Zn5SeTe4 (No. 119), substitutional Al impurity at the Zn site (Al_Zn) (site 2 of 3), 1 out of 15 by DFT-HSE06 -> calculated widest gap near the Fermi level 1.923 eV, calculated gap between filled and empty levels 0.000 eV
CuCo3NbTa (No. 160), substitutional Ti impurity at the Ta site (Ti_Ta), 1 out of 4 by vdW-DF3-opt1 -> density of states within about 0.4 eV of the Fermi level 1.354 states/eV per atom